Simulation summary

| formula | symmetry | system | functional | result |
|---|---|---|---|---|
| cubic scandium(III) oxide | Ia3̄ | interstitial Ta | r²SCAN | Bader charge on Ta for defect charge state q = -1 0.81 e |
| zincblende zinc(II) sulfide | F4̄3m | Ta-on-Zn substitution | r²SCAN | Bader charge on Ta for defect charge state q = +3 2.16 e; Bader charge on Ta for defect charge state q = +2 1.95 e; Bader charge on Ta for defect charge state q = +1 1.69 e; Bader charge on Ta for defect charge state q = 0 1.40 e |